Q: What does mBEEF give for K4InBr5 (No. 87)?
A: The calculated widest gap in the density of states around E_F is 3.492 eV and the calculated E_LUMO − E_HOMO is 3.492 eV.

Task: estimate the hybrid DFT (HSE06) result for the (11-20) surface of Y2PtTe (R-3m) (10.2 Å film) (remark: doubtful: it includes the strain energy of another functional's geometry).
Answer: surface energy 0.9 J/m2

Task: estimate the TM result for the (010) face of ordered Mg0.5Hg0.5S (No. 33) (8.1 Å film) (remark: doubtful: it includes the strain energy of another functional's geometry).
Answer: surface energy 0.4 J/m2

Task: estimate the hybrid DFT (HSE06) result for a neutral missing B atom (site 3 of 5) in InB5N4As2 (No. 8) (36-atom cell, from the pure elements) (remark: doubtful: it includes the strain energy of another functional's geometry).
Answer: energy of formation -0.2 eV

Q: What does hybrid DFT (HSE06) give for neutral Rh on the Mn site (site 3 of 3) in La2Mn3RhP4 (No. 115) (30-atom cell, from the pure elements) (remark: doubtful: it includes the strain energy of another functional's geometry)?
A: The energy of formation is -12.9 eV.

Q: What does DFT-PBEsol give for the (10-10) surface of NiCu5 (P-3m1) (4.3 Å film)?
A: The calculated E_gap is 0.0 eV.

Task: estimate the mTASK result for the (100) surface of Sr3SeTe2 (Immm) (9.1 Å film).
Answer: calculated E_gap 3.6 eV

Q: What does r2SCAN+D3(BJ) give for Bi substituting for As in ScAsS3 (No. 62) (1 in 8)?
A: The a is 9.487 Å, the b-axis length is 3.640 Å, the c-axis lattice parameter is 12.86 Å, the average distance from the impurity site to the 3 nearest atoms is 2.658 Å and the relative change in volume per atom is 0.729 %.

Task: estimate the r2SCAN+rVV10 result for Au substituting for Ge (site 2 of 3) in calcium metagermanate wollastonite (1 in 6).
Answer: calculated widest gap in the density of states around E_F 1.782 eV and calculated E_LUMO − E_HOMO 0.654 eV

Task: estimate the MS2 result for InGa3Al2As2Sb4 (No. 1) (remark: doubtful: it includes the strain energy of another functional's geometry).
Answer: mixing energy relative to Ga2AlAsSb2 and In2AlAsSb2 in the Cm structure -0.911 meV atom⁻¹

Q: What does DFT-PBEsol give for delafossite copper(I) gallium oxide (No. 166)?
A: The median optical transition energy E_med is 5.116 eV.

Q: What does r2SCAN+D3(BJ)-ATM give for the (110) face of ordered AlP0.5As0.5 (No. 122) (3.9 Å film) (remark: doubtful: it includes the strain energy of another functional's geometry)?
A: The surface energy is 0.9 J/m2.

Task: estimate the DFT (r2SCAN) result for the neutral Cl self-interstitial in Rb2PdF2Cl2 (No. 25) (28-atom cell).
Answer: total spin moment m_s of the cell 1 μ_B and maximum spin magnetic moment on a single atom 0.351 μ_B

Task: estimate the DFT-PBEsol result for a (110) film of dysprosium monosulfide (about 8 Å thick, with Y for the outermost Dy) (remark: doubtful).
Answer: near-Fermi-level density of states (DOS, window half-width ≈ 0.2 eV) 1.990 states/eV per atom

Q: What does DFT-PBEsol give for La5FeAg2 (No. 55)?
A: The average volume per atom is 28 Å³ per atom.

Q: What does rVV10 give for a sheet of AsP3 (No. 6) (2 layers)?
A: The calculated minimum direct band gap is 1.031 eV.

Task: estimate the r2SCAN+D3(BJ)-ATM result for S substituting for Cl in a sheet of InAlCl6 (1 in 24).
Answer: total spin moment m_s of the cell 1 μ_B and maximum spin magnetic moment on a single atom 0.669 μ_B

Q: What does DFT (LDA) give for Bi substituting for Se (site 2 of 5) in Ti2Sn3Se10 (P-1) (1 in 20)?
A: The near-Fermi-level density of states (DOS, window half-width ≈ 0.4 eV) is 0.309 states/eV per atom.

Task: estimate the DFT (r2SCAN) result for Zn substituting for Al (site 3 of 4) in TiCo2Ni3Al4 (No. 99) (1 in 16).
Answer: near-Fermi-level density of states (DOS, window half-width ≈ 0.4 eV) 0.630 states/eV per atom

Q: What does r2SCAN+D3(BJ)-ATM give for Cl substituting for O (3-fold site) in weberite-type Na2Te2O7 (1 in 28)?
A: The calculated widest gap in the density of states around E_F is 1.106 eV and the calculated E_LUMO − E_HOMO is 0.000 eV.

Q: What does DFT-PBEsol give for NiCuAl (Cmcm) (remark: without LO-TO splitting)?
A: The highest optical phonon frequency at Γ is 343 cm^-1.

Task: estimate the DFT-PBEsol result for K2PtIBr3 (No. 38).
Answer: B_0 12 GPa

Task: estimate the r2SCAN+D3(BJ) result for a neutral missing Te atom (6-fold site) in NbTe5 (No. 63) (36-atom cell).
Answer: mean outward relaxation of the nearest neighbours around the defect -0.186 Å and largest displacement of a host atom 0.486 Å

Task: estimate the vdW-DF-C09 result for the (100) face of Y4CoAg (No. 15) (4.1 Å film) (remark: doubtful: it includes the strain energy of another functional's geometry).
Answer: surface energy 1.7 J/m2